According to PBEsol, a neutral N vacancy (site 3 of 4) in TaW3N4 (space group Pmm2) (32-atom cell, from the pure elements) has a defect formation energy of 1.66 eV.

At the r²SCAN+D3(BJ) level, the point defect Sb_{Te}^0 (site 5 of 9) in InSb5Te9 (space group P1, triclinic) (30-atom supercell, elemental reference states) shows a defect formation energy of 0.98 eV.

According to PET-MAD-S 1.6 (machine-learned potential), the point defect V_{Ge}^0 (site 4 of 4) in Ge7Y4 (space group P21, monoclinic) (supercell of 44 atoms, under yttrium-rich conditions) (remark: doubtful) has a defect formation energy of -1.34 eV.

According to HSE06, the point defect Ga_{In}^0 in AlGa4In2Sb7 (space group Imm2, orthorhombic) (28-atom supercell, elemental reference states) (remark: doubtful: it includes the strain energy of another functional's geometry) has a defect formation energy of -0.08 eV.

According to r²SCAN+SOC, the point defect V_{Hf}^0 (site 2 of 2) in C5Hf3Ti2 (space group Immm, orthorhombic) (30-atom supercell, elemental reference states) (remark: doubtful: it includes the strain energy of another functional's geometry) has a defect formation energy of 9.85 eV.

According to LDA, the point defect P_{As}^0 (site 2 of 4) in As4Ga6PSb (space group Cm, monoclinic) (36-atom supercell, elemental reference states) (remark: doubtful: it includes the strain energy of another functional's geometry) has a defect formation energy of -0.09 eV.

According to SevenNet-0 (machine-learned potential), the point defect V_{Ga}^0 in Al5Ba4GaSr (space group P-6m2, hexagonal) (44-atom supercell, elemental reference states) has a defect formation energy of 0.40 eV.

According to MACE-MPA-0 (machine-learned potential), a neutral Zn-on-Ag antisite (14-fold site) in RhAg3Zn4 (space group P4/mmm) (32-atom cell, from the pure elements) has a defect formation energy of 0.05 eV.

At the PBEsol level, the point defect V_{O}^0 (site 2 of 3) in NbO8Ti3 (space group Immm, orthorhombic) (36-atom supercell, elemental reference states) shows a defect formation energy of 5.38 eV.

According to PET-MAD-S 1.6 (machine-learned potential), the point defect V_{Nb}^0 in Mo2Nb2W3 (space group R-3m, rhombohedral) (28-atom supercell, elemental reference states) has a defect formation energy of 3.41 eV.

According to r2SCAN, the point defect V_{S}^0 (site 2 of 7) in S7SeTaW3 (space group Cm, monoclinic) (24-atom supercell, elemental reference states) (remark: doubtful: it includes the strain energy of another functional's geometry) has a defect formation energy of 3.55 eV.

At the r²SCAN+D3(BJ) level, the point defect Te_{Bi}^0 (site 3 of 4) in Bi4S3Te3 (space group Cm, monoclinic) (30-atom supercell, elemental reference states) shows a defect formation energy of 1.87 eV.

At the r2SCAN level, a neutral Si vacancy (site 3 of 6) in SnGeSi6 (space group Pmm2) (32-atom cell, from the pure elements) shows a defect formation energy of 2.06 eV.

According to PBEsol, the point defect V_{S}^0 (site 4 of 5) in Cd3Pb3S5Se (space group P1, triclinic) (24-atom supercell, elemental reference states) has a defect formation energy of 2.13 eV.

At the TM level, the point defect H_{i}^0 in PtS4Sn (space group P-3m1, trigonal) (36-atom supercell, elemental reference states) (remark: doubtful: it includes the strain energy of another functional's geometry) shows a defect formation energy of 0.89 eV.

According to TM, a neutral Ni vacancy in NiAg2Cu5 (space group Pmmm) (32-atom cell, from the pure elements) (remark: doubtful: it includes the strain energy of another functional's geometry) has a defect formation energy of 1.53 eV.